Computed values

Calculations on EuSO4 in P21/m, no. 11 with DFT (r2SCAN) yield a density of 5.30 g/cm³, an energy above competing phases of 35 meV/atom and a cohesive energy of 5.07 eV/atom. In the lab, EuSO4 (BaSO4 type, Pnma) shows a density of 5.409 g/cm³ (X-ray diffraction).
With DFT (r2SCAN), we obtain for ScNiGa intermetallic in Pnma, no. 62 a density of 6.18 g/cm³, an energy above competing phases of -33 meV/atom, a cohesive energy of 4.52 eV/atom and a states at Fermi level of 0.58 per eV per atom.